First-principles data

HfPtS₄ [P2/m], biaxially strained by +1.6% in the (001) plane, cell otherwise fixed by LDA (VWN) (remark: doubtful: it includes the strain energy of another functional's geometry) => strain energy 10.03 meV atom⁻¹
ordered Cd₀.₈Hg₀.₂Se [P3m1], P3m1 ordered phase, 20% dissimilar pairs by MACE-MPA-0+D3(BJ) (machine-learned potential) => cell volume per atom 29 Å^3/atom
ZnSnO₂ [Pm], at a pressure of 8 GPa by GGA-PBEsol => cell volume per atom 14 Å^3/atom
bismuth nickel oxide [R3c] by revPBE => cell volume per atom 12 Å^3/atom